First-principles data

Formula, Symmetry, Case, Method, Remark, Resistivity of a 5 nm wide square wire at 295 K [μΩ-cm], Resistivity of a 10 nm wide square wire at 295 K [μΩ-cm], Resistivity of a 20 nm wide square wire at 295 K [μΩ-cm]
Nb3B4, "Immm, No. 71", "(101)-oriented single crystal, current direction [010], completely diffuse boundary scattering at the surfaces", r²SCAN + a Boltzmann size-effect model, not checked against measurements; its bulk resistivity comes from a calculation that missed its lab check, 35.4, 22.6, 16.1